{"formula": "MnNiN₂", "sg": "I4̄2d, No. 122", "xc": "r2SCAN meta-GGA", "logarithmic derivative of the magnetic moment with respect to volume": 1.86, "inverse volume compressibility [GPa]": 179}
{"formula": "Sn₃CrV₁₂", "sg": "Pmmm, No. 47", "xc": "r2SCAN meta-GGA", "logarithmic derivative of the magnetic moment with respect to volume": 7.87, "inverse volume compressibility [GPa]": 128}